Al<sub>2</sub>AsIn<sub>2</sub>P<sub>3</sub> in Fmm2, #42 | HISS | calculated maximum gap around the Fermi energy: 2.261 eV | calculated highest occupied to lowest unoccupied eigenvalue gap: 2.261 eV
ilmenite LiNbO<sub>3</sub>, Zn dopant on a Nb site, doped with 25% zinc | DFT-PBEsol | calculated maximum gap around the Fermi energy: 2.721 eV | calculated highest occupied to lowest unoccupied eigenvalue gap: 0.000 eV [experiment: undoped LiNbO3 (ferroelectric, R3c): optical gap 3.78 eV (direct, optical absorption)]